DFT results

PET-OMAD-S (machine-learned potential) gives Al3BP3As (Pmm2, orthorhombic) a modulus of rigidity (Hill average) of 48.97 GPa, an isotropic Young's modulus in the Voigt–Reuss–Hill (VRH) scheme of 124.7 GPa, a Voigt-Reuss-Hill Poisson ratio ν_VRH of 0.273, a theoretical Vickers hardness (H_v, empirical model) of 7.395 GPa, a polycrystalline longitudinal sound velocity of 7.351 km s⁻¹ and a transverse elastic wave velocity in the polycrystal of 4.109 km s⁻¹.
PET-OMat-S+D3(BJ) (machine-learned potential) gives Sr2ZnAsSb (Cmc21) a modulus of rigidity (Hill average) of 26.22 GPa, an isotropic Young's modulus in the Voigt–Reuss–Hill (VRH) scheme of 63.58 GPa, a highest zone-center phonon frequency of the computed cell of 219.5 cm-1, a Voigt-Reuss-Hill Poisson ratio ν_VRH of 0.212, a polycrystalline longitudinal sound velocity of 3.794 km s⁻¹ and a transverse elastic wave velocity in the polycrystal of 2.293 km s⁻¹.